LAK on r2SCAN geometries gives an O atom (bonded to 2 In and 1 Ga; 3.44 Å from the defect) at an O vacancy holding two H (charge +2; as one H on metal and a hydroxyl; the missing O was bonded to 2 In and 1 Zn; nearest metals In at 2.0 Å, Zn at 2.5 Å, Zn at 2.8 Å, Zn at 3.7 Å and Ga at 4.0 Å) in amorphous InGaZnO4 of low density (4.75 g/cm³) (remark: such values missed their lab check; a learned potential made the glass; includes a lasting rearrangement of the glass) a quadrupole coupling C_Q of ¹⁷O of 5.43 MHz.